| Crystal | Case | Theory | Remark | Result |
|---|---|---|---|---|
| Hf0.5Zr0.5O2/SiO2 on Si(001) | Si atom (bonded to 4 O at 1.62 to 1.64 Å; 2.4 Å into the amorphous SiO2 from the Si/SiO2 interface at the channel's lower face) in a stack | r²SCAN ΔSCF on HSE06 geometries | atoms' shifts narrowly missed their lab check; one small model of the interface; the frozen core made Si's shifts 12% too large in test molecules; includes this model's interface dipole | Si 2p core-electron binding energy shift (ΔCEBE), with the average inside the silicon set to zero 3.97 eV |
| Si(001)/SiO2/HfO2 stack | Si atom (bonded to 3 O at 1.63 to 1.65 Å and 1 Si at 2.41 Å; 1.4 Å from the defect's centre; 1.4 Å into the amorphous SiO2 from the SiO2/HfO2 interface nearest the channel's upper face) at an O vacancy (charge 0; 2.7 Å into the amorphous SiO2 from the SiO2/HfO2 interface nearest the channel's upper face) in a stack | HSE06 ΔSCF | atoms' shifts narrowly missed their lab check; one small model of the interface; the frozen core made Si's shifts 12% too large in test molecules; includes this model's interface dipole | ΔEB(Si 2p) referenced to the mean EB inside the Si without the defect 2.84 eV |
| SiO2 on (001)-oriented Si0.75Ge0.25 strained to match the silicon lattice | Si atom (bonded to 1 O at 1.68 Å and 3 Si at 2.38 to 2.59 Å; 1.4 Å from the defect's centre; 0.4 Å into the Si0.75Ge0.25 from the interface) at an O vacancy (charge 0; 0.7 Å into the amorphous SiO2 from the interface) in a stack | HSE06 ΔSCF | atoms' shifts narrowly missed their lab check; one small model of the interface; the alloy is an ordered stand-in; the frozen core made Si's shifts 12% too large in test molecules | Si 2p binding energy shift referenced to the average in the interior of defect-free Si0.75Ge0.25 1.61 eV |
| SiO2 on 4H-SiC(11-20) | Si atom (bonded to 1 F at 1.58 Å and 3 C at 1.83 to 1.87 Å; bonded to the added F; 0.7 Å into the 4H-SiC from the interface) at a Si dangling bond (backed by three C) with added F (charge +1; spin moment 1 μB; at the interface) in a stack | HSE06 ΔSCF | atoms' shifts narrowly missed their lab check; one small model of the interface; the mean of any spin-split line; includes a wider rearrangement of the stack; the frozen core made Si's shifts 12% too large in test molecules | ΔEB(Si 2p) relative to the mean EB inside the 4H-SiC without the defect 1.15 eV |